Q: What does r2SCAN give for C on Si's site near the interface of SiO2 on the polar faces of 4H-SiC (model 3) (1.6 Å into the 4H-SiC from interface 2, the C face, (000-1), of 4H-SiC against SiO2, at a site bonded to 4 C) (remark: one site in one model; shallow levels aren't counted)?
A: The stable charge across the gap of 4H-SiC is 0.00 e.